Calculated properties

When Mg8SeSTe6 (Pm) (-1% uniaxial strain along [010]) is calculated with r2SCAN meta-GGA (remark: without LO-TO splitting), the top zone-centre optical mode is 314 cm^-1.